DFT results

compound	space group	system	theory	Bader charge of In (one atom 5.0 Å from the defect's centre) [e]
bixbyite In2O3	Ia-3	W on In's site next to a vacancy of In, charge 0, on the In site with 6 O at 2.18 Å and the In site with 6 O at 2.13 to 2.23 Å	DFT (r2SCAN)	1.94